Simulation summary

## GaPd$_{14}$Mn in #123, V$_{\mathrm{Pd}}^{0}$ defect (site 5 of 5), periodic cell with 32 atoms
PBEsol results
remark: doubtful
total spin moment per cell: 9.572 Bohr magnetons

## Ag6TaNbTe8 in P-4m2, Pb substituting for Ag (site 1 of 3), 1 in 12
r²SCAN results
remark: doubtful: two programs disagree under PBEsol
total spin moment per cell: 1 Bohr magnetons

## R-Nb$_2$O$_5$ in #12, P$_{\mathrm{O}}$ defect (next to 3 Nb), site fraction 1/30
PBEsol results
total spin moment per cell: 1 Bohr magnetons
maximum spin magnetic moment on a single atom: 0.476 Bohr magnetons

## NiFrBr$_3$ in #194, V$_{\mathrm{Ni}}^{0}$ defect, periodic cell with 30 atoms
PBEsol results
total spin moment per cell: 8 Bohr magnetons
maximum spin magnetic moment on a single atom: 1.291 Bohr magnetons

## Be$_2$SrPAs in #107, V$_{\mathrm{Be}}^{0}$ defect, periodic cell with 25 atoms
mTASK results
remark: doubtful: the moment doesn't fit the electron count, so bands are partly filled on this k-mesh
total spin moment per cell: 0.732 Bohr magnetons
maximum spin magnetic moment on a single atom: 0.082 Bohr magnetons

## Nb$_3$LiO$_8$ in #8, Pb$_{\mathrm{Li}}$ defect, site fraction 1/4
LDA results
remark: doubtful: the moment doesn't fit the electron count, so bands are partly filled on this k-mesh
total spin moment per cell: 0.631 Bohr magnetons
maximum spin magnetic moment on a single atom: 0.155 Bohr magnetons

## SnCd$_2$O$_4$ in #55, Co$_{\mathrm{Sn}}$ defect, site fraction 1/4
r²SCAN results
total spin moment per cell: 1 Bohr magnetons
maximum spin magnetic moment on a single atom: 0.901 Bohr magnetons

## La$_2$BaTe$_4$ in #63, Sb$_{\mathrm{Te}}$ defect (next to 2 Ba and 2 La), site fraction 1/16
r2SCAN+D3(BJ)-ATM results
total spin moment per cell: 1 Bohr magnetons
maximum spin magnetic moment on a single atom: 0.504 Bohr magnetons